Calculated properties

r²SCAN gives NaBiF6 (Fm-3m) a formation enthalpy of -2.32 eV/atom.
LDA predicts that ZnSiTe3 (#160) (remark: doubtful: it includes the strain energy of another functional's geometry) has a formation enthalpy of -0.02 eV/atom.